DFT results

Within r²SCAN, substitutional Mg on the Ga site in α-gallium oxide in R-3c, rhombohedral (charge +1) is found to have a Mg self-force constant along the softest principal axis of 9.9 eV/Å², an on-site force constant of Mg along the intermediate principal axis of 13.2 eV/Å² and an on-site IFC of Mg (stiffest axis) of 23.2 eV/Å².
One H2O molecule in As$_2$Se$_3$ in non-crystalline form (at one cell's bottleneck, centred 2.18 Å from the nearest atom of the undisturbed glass, closest contact H to Se 2.22 Å) was studied in r²SCAN on r²SCAN+rVV10 geometries (remark: not checked against measurements; a learned potential made the glass; a lower path may be missing), where its percolation barrier for permeation through the glass, measured from the free gas equals 0.44 eV and its migration energy E$_m$ (deepest site to the peak of the lowest-barrier path across the glass) equals 0.83 eV.
Within PBEsol, the band of the C-H stretch of CH3 bonded to N (the lower in wavenumber of 2 such; one mode per cell) at the reacting site after the step SiMe3(NMe2) → SiMe3* + NMe2* on bare β-Si3N4(0001) (1.5 nm² cell) (remark: not checked against measurements; the product may have lower forms) is found to have an infrared band strength per cell for out-of-plane polarisation of 7.7 km/mol.
Within TASK on r²SCAN geometries, AlP (F-43m) with Zn on 1.56% of the Al sites (3.8×10²⁰ cm⁻³) (periodic array of neutral dopants, at the undoped r2SCAN lattice, no spin-orbit coupling) (remark: not checked against measurements) is found to have a relative band velocity at E$_F$ (doped/undoped, with the dopant-array band-folding correction) of 0.88, an unfolded spectral weight at the Fermi level of 74 %, a Zn contribution to the band at the Fermi level of 4.6 % and a projection of the pristine host band onto the atom the dopant replaces, at the Fermi surface of 0.2 %.
a (0001)-cut slab of B4 (wurtzite, P63mc) ZnO with 7 cationic layers and vacuum on both sides (2×2 cell, with 2 × (OH⁻ added on the positive face and H⁺ added on the negative face), doped with 2 N for O and 1 O vacancy per 36 Å² cell, dopants in the middle layers) was studied in r²SCAN+rVV10 (remark: not checked against measurements; unsure, as the film's gap is nearly or fully closed in r2SCAN+rVV10; sensitive to the arrangement of H; its sign can depend on which middle layer the dopants took), where its dopant-induced shift in the vacuum-level step ΔE$_{vac}$ (P+ surface minus P− surface) equals 0.07 eV.
Within RPBE//rev-vdW-DF2, adsorbed (CH3)2NNH2 on Ru(0001) with preadsorbed NH at 9.8 per nm² (1.02 nm² cell) (remark: the same calculation in rev-vdW-DF2 missed its lab check on clean surfaces) is found to have a ΔE$_{ads}$ (negative for stable adsorption) of 0.02 eV.
A Zn atom (bonded to 3 O; to 4 O without the defect; 3.52 Å from the defect) at an O vacancy (charge +2; the missing O was bonded to 2 In and 1 Ga; nearest metals Ga at 1.8 Å, In at 2.0 Å, In at 2.5 Å, In at 3.4 Å and Zn at 3.5 Å) in amorphous In-Ga-Zn oxide (In:Ga:Zn = 3:1:1) was studied in r²SCAN (remark: not checked against measurements; a learned potential made the glass; includes a lasting rearrangement of the glass; without the cell's charged background, about 0.2 eV higher per unit of positive charge; with the core hole its sign may differ), where its Zn 1s binding energy shift in the initial-state approximation, relative to the Zn mean in the pristine film equals 0.65 eV and its initial-state contribution to the Zn 1s binding energy shift, referenced to the same atom with no defect present equals 0.32 eV.
An N atom (in a molecule with no bond to the surface; bonded to 2 C and Zr; one of 4 alike) of intact adsorbed Zr(NEtMe)4 on trimethylsilylated α-cristobalite SiO$_2$(101) (2.4 OSiMe3/nm², 2.4 OH/nm²) (coverage 0.61 per nm²) was studied in r²SCAN ΔSCF on r²SCAN+rVV10 geometries (remark: not checked against measurements; one of several forms of this termination), where its N 1s core-level shift (CLS) referenced to N bonded to 2 C and Zr in a free Zr(NMeEt)4 molecule equals -0.79 eV, its initial-state part of the N 1s shift (relative to N bonded to 2 C and Zr in gaseous Zr(NEtMe)4) equals -0.10 eV and its final-state (screening) part of the N 1s shift (relative to N bonded to 2 C and Zr in gaseous Zr(NEtMe)4) equals -0.69 eV.
Within HSE06 ΔSCF, an O atom (bonded to 1 H at 0.97 Å and 2 Si at 1.79 to 1.80 Å; bonded to the added H; 0.5 Å into the amorphous SiO2 from the interface) at N on C's site with added H (charge +2; 0.5 Å into the 4H-SiC from the interface) in a stack of SiO$_2$/4H-SiC(11-20) interface (remark: atoms' shifts narrowly missed their lab check; one small model of the interface) is found to have an O 1s chemical shift from the average binding energy in the bulk-like region of the amorphous SiO$_2$ in the absence of the defect of 3.63 eV.
The vacancy-S pair (V$_\text{N}$–S$_\text{N}$) in wurtzite aluminum nitride in P6$_3$mc, hexagonal (charge +1, spin 1/2, about C1 symmetry, nucleus: Al with 2 N at 1.87 to 1.88 Å and 1 S at 2.27 Å, with the most spin) was studied in DD-PBE0 on HSE06 geometries (remark: the isotropic part lacks core polarization), where its isotropic ²⁷Al HFCC equals 287 MHz and its b(²⁷Al) = (A$_∥$ − A$_{iso}$)/2 equals 22.4 MHz.
an interstitial Mg atom in borosilicate glass with a B:Si ratio of 4:15 (Fermi level at mid-gap) was studied in PBEsol on r²SCAN geometries (remark: not checked against measurements; the glass is a bond-switching model), where its minimum-energy charge state q equals 2 e.
Within ωB97X-D3(BJ), gaseous quintet Ni(SiH2Cl)Cl3 (remark: a species has a lower, rearranged form; a species is a high-lying quintet, not what would really form) is found to have a dipole moment μ of 2.33 D.
Within r²SCAN, Bi solute in hexagonal niobium nitride in P-6m2, hexagonal (rich limits set by the pure elements or spontaneous vacancies, ignoring other compounds) (remark: this method missed its lab check) is found to have an equilibrium E$_a$ for Nb-vacancy-assisted diffusion from the ground-state site, Nb-rich of 6.22 eV and an equilibrium activation energy for diffusion by the Nb vacancy mechanism, relative to its most stable site (N-rich limit) of 3.56 eV.
Within r²SCAN+rVV10, the band of the antisymmetric Hf-O stretch of O bonded to three Hf and W (mixed with the Hf-F stretch of F bonded to Hf and W; one mode per cell) at the reacting site after the step O-H* + WF6 → O-WF5* + HF on hydroxylated m-HfO$_2$(-111) with 2.3 terminal and 2.3 bridging OH groups per nm² (1.3 nm² cell) (remark: not checked against measurements; other bonds also changed, which the equation doesn't show; the product may have lower forms) is found to have an infrared band strength per cell for out-of-plane polarisation of 2.0 km/mol.
Within optB88-vdW on rev-vdW-DF2 geometries, an ordered monolayer of the sulfonic acid C8H18O3S (R-SO3H → RSO3* + H*, R = octyl, H* on a surface anion) on bare rutile TiO2(110) (2.61 molecules per nm², 1 per cell) (remark: this kind of calculation missed its lab check; sensitive to the slab's thickness; such changes were mostly too negative) is found to have a surface-dipole contribution to the work function change on coating (vacuum-level step, no band bending) of -1.09 eV.
Substitutional Ir on the C site in cubic zirconium carbide in Fm-3m, cubic was studied in r²SCAN, where its net Bader charge of iridium equals -1.65 e, its atomic magnetic moment of iridium equals 0 μ_B, its V$_{rel}$ equals 16.4 Å^3 and its nearest Ir–Zr separation equals 2.53 Å.
Within PBEsol, Sr on Si's site in diamond cubic Si in Fd-3m (charge +1, 1 unpaired electron, Sr relaxed off the site) (remark: rough, as its spin state depends on the k-points; rough, as it relaxed to another structure than r2SCAN's; that move may be an artifact of one k-point) is found to have a d(Sr–Si) for the nearest Si atom among the neighbours of Sr and of its original site of 3.00 Å, a d(Sr–Si) for the 2nd closest Si neighboring Sr or its starting site of 3.04 Å, a Sr–Si distance (3rd to 4th nearest Si among the neighbors of Sr and of its initial site) of 3.06 Å and a Sr–Si distance (5th to 6th nearest Si among the neighbors of Sr and of its initial site) of 3.19 Å.
Within rev-vdW-DF2, the band of the Al-Si stretch of Si bonded to Al and three C (mixed with the motion of the slab's own bonds; 2 modes per cell) at the reacting site before the step SiMe3* → SiMe2* + Me* (earlier: SiMe3(NMe2) dissociates at its bond to NMe2) on bare aluminum (111) substrate (1.1 nm² cell) is found to have a d$_{avg}$ of the bonds involved in the stretching mode of 2.520 Å.
the aqueous cleavage of the In-N bond of In(OH)2(H2O)-NHIn(OH)2(H2O) (a cluster model of InN) by HF2⁻ (3 further explicit waters, etchant at 1 mol/L, a path on which the metal first binds the new group) was studied in r²SCAN-D4/SMD//B3LYP-D4 (remark: this method missed its lab check; the metal has fewer neighbors than in many solids, so may react far more easily than its film; the metal may hold too few waters; ωB97M-V's barriers on metals are below measured ones; forms with a further bridge, which can be much lower, were left out), where its overall free-energy barrier ΔG‡ (25 °C, largest climb from the reactants or any earlier minimum) equals 56.7 kJ mol⁻¹ and its log10(k$_{Eyring}$/s⁻¹) per bond at 25 °C with 1 mol/L etchant equals 2.9.
Within PBE0-D3(BJ)/SMD//B3LYP-D4, the aqueous cleavage of the Si-O bond of Si-OH at a corner of the cage Si4O6, whose other corners bear H (a cluster model of SiO2) by water (3 further explicit waters, in pure water, associative path) (remark: this method missed its lab check; in ωB97M-V/SMD it lies below a neighboring minimum, so is no barrier from that side) is found to have a Gibbs free energy of the second transition state (H transfer) relative to the separated reactants at 25 °C of 34.2 kJ mol⁻¹ and a Gibbs free energy change at 25 °C from the isolated reactants to the third transition state (transfer of hydrogen) of 35.1 kJ mol⁻¹.
Within HSE06, fluorine interstitial (F_i) in a-In-Ga-Zn-O with In:Ga:Zn = 1:2:1 (mean over 4 sites with 2 Ga around the defect's anion) (remark: a learned potential made the glass; not checked against measurements; a lower hop is often missed; one hop doesn't show how mobile it is) is found to have a minimum single-hop activation energy for F migration, q = -1 of 1.15 eV.
The vacancy-S pair (V$_\text{In}$–S$_\text{P}$) in zinc-blende indium phosphide (in its lowest form at each charge) was studied in r²SCAN, where its relaxation volume in charge state -2 with the Fermi level at the valence band maximum equals -19.3 Å^3, its relaxation volume (charge state -2, electron reservoir at the CBM) equals -46.6 Å^3, its dE_f/dε_∥ ((001) biaxial strain, tension positive, charge state -2, E$_F$ = E$_{VBM}$) equals 75 meV/%, its rate of change of the formation energy with uniaxial-stress tensile strain along [110], q = -2, Fermi energy at the valence band edge, lowest value over orientations equals 33 meV/% and its strain coefficient of the formation energy (tension positive) for uniaxial loading along [110] with free lateral relaxation, most positive over orientations, charge -2, Fermi level at E$_V$ equals 41 meV/%.
An O atom (bonded to 3 Ga; to 1 In and 3 Ga without the defect; 2.37 Å from the defect) at an O vacancy holding two H (charge +2; as one H on metal and a hydroxyl; the missing O was bonded to 3 Ga; nearest metals Ga at 2.0 Å, Ga at 2.1 Å, Ga at 2.3 Å, Ga at 2.8 Å and Ga at 3.1 Å) in amorphous ternary oxide containing indium and gallium in a mole ratio of 1 to 2 was studied in HSE06 on r²SCAN geometries (remark: such values missed their lab check; a learned potential made the glass), where its electric quadrupole coupling constant C_Q of the O-17 nucleus equals 5.21 MHz.
Within PBEsol, the band of the Rh-C stretch of C bonded to Ni, O and Rh (mixed with the skeletal bend at Ni bonded to three C and three Rh; one mode per cell) at the reacting site after the step Ni(CO)4 → Ni(CO)3* + CO* on bare rhodium (111) substrate (1.0 nm² cell) (remark: not checked against measurements; the product may have lower forms) is found to have an infrared band strength per cell for out-of-plane polarisation of 1.7 km/mol.